First-principles data

## H interstitial near the Ge(110) interface with GeO2, 7.7 Å into the Ge from interface 1, bonded to 2 Ge at charge +1, bonded to 1 Ge at charge -1
hybrid DFT (HSE06) results
remark: one site in one model; a metastable level; this method missed its lab check
vertical charge transition level above the Ge VBM (charge +1 → 0): 0.77 eV
lattice relaxation energy following the vertical +1 → 0 transition: 0.10 eV
vertical charge transition level above the Ge VBM (charge 0 → +1): 0.56 eV
lattice relaxation energy following the vertical 0 → +1 transition: 0.11 eV
configuration coordinate displacement ΔQ for the +1/0 transition: 2.7 amu^½ Å